Computed values

Compound & Space group & Functional & Resistivity times mean free path along worst axis [×10⁻¹⁶ Ω m²] \\
\hline
CaCu$_{6}$Ga$_{6}$ & Immm & r2SCAN meta-GGA & 15.8 \\